DFT results

DFT (PBEsol) gives Cu₂AlGa₃O₈ (copper aluminum gallium oxide) (R-3m) a mean atomic volume of 10 Å3/atom.
DFT (PBEsol) gives InGa₅P₃As₃ (P3m1) an elastic Debye temperature θD of 345.4 K.